Compound; Case; Functional; d_mean(Ge–O_phenolic) [Å]; Mean interatomic distance from Ge to the ligand's carbonyl O [Å]; Mean Ge–OH bond distance [Å]; Count of donated hydrogen bonds to outer-sphere water; H-bond count with outer waters (solute as acceptor)
[Ge(C6H5O3)(OH)4]⁻(aq); "octahedral, singlet, ligand bound by 1 carbonyl O and 1 phenolic O; ligand, in any protonation state: maltolate"; B3LYP-D4/C-PCM with 12 explicit outer waters; 1.966; 2.059; 1.877; 1; 8